Within rVV10, Li2CdSnTe4 [I-4] is found to have a formation energy of -0.54 eV per atom. Within mBEEF, ordered Nb0.4Ta0.6 [C2/m] is found to have a density of states within about 0.2 eV of the Fermi level of 1.367 states/eV per atom. Within DFT (PBEsol), Cd8SeTe7 [P-42m] is found to have a density of 5.824 g/cm³, a mean distance to the nearest neighbour of 2.760 Å, a lattice constant a of 6.440 Å, a lattice constant c of 12.87 Å and a mean distance from the Cd site to its 4 nearest neighbours of 2.788 Å. Within hybrid DFT (HSE06), YRhTe [F-43m] (-0.8% equibiaxial strain in (111)) is found to have a calculated smallest direct gap of 0.902 eV. Within optPBE-vdW, GaPbS [R-3m] is found to have a formation energy of -0.37 eV per atom. Within HSE06+D3(BJ), C6N4 [P21/c] is found to have a volume of 15.6 Å³ per atom. ScTaO4 [I-4m2] was studied in DFT (PBEsol), where its volume equals 13.1 Å³ per atom. CaHN [Ama2] was studied in RS-DDH, where its calculated band gap equals 4.23 eV. Al3Ga2PAs4 [Imm2] was studied in DFT-LDA, where its hole mass (harmonic mean over directions) equals 0.191 m_e. Within r2SCAN+SOC, CuPdAs [P4/nmm] is found to have a formation energy of -0.14 eV per atom. Tl2MgGeS4 [I-42m] was studied in DFT (PBEsol), where its volume equals 23.4 Å³ per atom. NaBi2TaO6 [R3] (+1.5% equibiaxial strain in (10-10)) was studied in HSEsol, where its calculated smallest direct gap equals 4.277 eV. In2Al5As6Sb [R3m] (-1.5% biaxial strain in the (0001) plane) was studied in rev-vdW-DF2, where its calculated band gap equals 0.00 eV. Within r2SCAN-L, AgScS2 [P3m1] (on the lattice of AgAlS2) is found to have a calculated smallest direct gap of 1.367 eV. ordered Ga0.5Al0.5P0.25Sb0.75 [R3m] was studied in MS-B86bl, where its formation energy equals -0.17 eV per atom. Within DFT (r2SCAN), ZnIn2SnO6 [R3] (+2.4% uniaxial strain along [0001]) is found to have an energy relative to the unstrained cell of 3.713 meV/atom and a uniaxial stress, positive in tension of 4.131 GPa.